Simulation summary

Ti3Zn2N [P4132], (001) surface, 8.4 Å film
functional: HSE
E_vac − EF: 3.72 eV

Ga4NPAs2 [P-4m2, tetragonal], neutral As on the P site, 32-atom supercell
functional: r²SCAN
average outward breathing displacement of the defect's nearest neighbours: 0.059 angstrom
largest displacement of a host atom: 0.059 angstrom

vanadium aluminum nitride V2AlN [R-3m, rhombohedral], (11-20) facet, 5.7 Å thick
functional: PET-OMat-S (machine-learned potential)
γ_surf: 2.17 J/m²

zinc cadmium telluride Zn5Cd3Te8 [P1, triclinic]
functional: bond-order (force field)
B0: 31 GPa